When an As dangling bond (backed by one As, one Ga and one In) with added F near the interface of Al2O3 on As-terminated In0.5Ga0.5As(001) (0.9 Å into the In0.5Ga0.5As from interface 1, the upper As-terminated (001) face of In0.5Ga0.5As against Al2O3) is calculated with hybrid DFT (HSE06) (remark: one site in one model; shallow levels aren't counted; a lower structure may be missing; the passivant doesn't stay bonded at the defect; the defect moves or rebonds away from this site), the q(E_F = E_VBM), In0.5Ga0.5As is -1 e and the stable charge q at the In0.5Ga0.5As conduction-band edge Fermi level position is -2 e.

When the gas-phase reaction [AlMe2Et]2 → 2 AlMe2Et is calculated with a collision-limit estimate on r2SCAN-D4//PBE0-D3(BJ) (remark: not checked against measurements), the common logarithm of an upper bound on the high-pressure-limit rate constant in s⁻¹ at 200 °C is 11.4.

When the gas-phase reaction GeH3(NEtMe) → GeH2 + HNEtMe is calculated with ωB97M-V//PBE0-D3(BJ) (remark: not checked against measurements), the ΔH‡ (298 K), one step is 215.5 kJ/mol, the Gibbs free energy of activation at 298 K and 1 bar (one step) is 216 kJ/mol, the Gibbs free energy of activation at 500 K and 1 bar (one step) is 216 kJ/mol and the Gibbs free energy of activation at 700 K and 1 bar (one step) is 216 kJ/mol.

We ran hybrid DFT (HSE06) on MAX-phase GaMo2C (r2SCAN structure) and found that its ρ₀λ product along a (constant mean free path approximation) is 7.89 ×10⁻¹⁶ Ω m², its ρλ along the c axis at constant λ is 19.6 ×10⁻¹⁶ Ω m² and its ratio λ/⟨σ⟩ of mean free path to direction-averaged conductivity (constant λ) is 9.85 ×10⁻¹⁶ Ω m².

When CH3CHC adsorbed on Si/Ti-terminated C54-TiSi2(131) (axes a < b < c) is calculated with optB88-vdW//rev-vdW-DF2 (remark: the same calculation in rev-vdW-DF2 missed its lab check), the formation energy (reference species: CH4(g), H2(g)) is 2.17 eV.

We ran hybrid DFT (HSE06) on a C-on-Al substitution in α-aluminum(III) oxide (charge +3, spin 1, about C1 symmetry, nucleus: Al with 6 O at 1.83 to 1.99 Å, 1.85 Å from the atom with the most spin) (remark: the isotropic part lacks core polarization) and found that its ²⁷Al principal hyperfine constant A_ii (smallest in magnitude) is -13.0 MHz, its intermediate-magnitude principal component of A(²⁷Al) is -14.6 MHz and its largest-magnitude principal component of A(²⁷Al) is -15.2 MHz.

We ran DFT (r2SCAN) on a Zn atom (bonded to 4 O; 3.73 Å from the defect) at interstitial H (charge -1; as a hydroxyl; nearest metals In at 2.6 Å, In at 2.6 Å, In at 2.6 Å, In at 2.7 Å and In at 3.4 Å) in amorphous In-Ga-Zn-O (In:Ga:Zn = 10:1:1) (remark: not checked against measurements; a learned potential made the glass; it may ionize in a larger cell; metals trap two of the electrons, and in HSE06 such forms are almost never as stable as charge +1; without the cell's charged background, about 0.2 eV higher per unit of positive charge; with the core hole its sign may differ) and found that its initial-state ΔBE(Zn 1s) vs. the Zn mean in the defect-free film is 0.39 eV and its ΔE_B(Zn 1s, initial state) with respect to the same site in the defect-free cell is -0.04 eV.

When interstitial F in a stack of monoclinic HfO2(010) between TiN(001) electrodes with 7.5 extra O per nm² (0.6 Å from the electrode's outer plane at interface 1, 9.4×10¹³ per cm²) is calculated with LAK (remark: one site in one model; includes a wider rearrangement of the stack; not checked against measurements), the E_f at the electrode's E_F (F2 molecule reference) is -2.68 eV.